First-principles data

When selenium at the iodine position (site 1 of 2) in TlPbI3 in Cmcm, #63 (16.7% Se doping) is calculated with DFT-PBEsol, the unit cell dimension a is 4.421 angstrom, the cell length b is 14.91 angstrom, the unit cell dimension c is 11.26 angstrom, the average nearest-neighbor distance at the 4-coordinate dopant site is 2.914 angstrom and the change in average atomic volume is -6.413 %.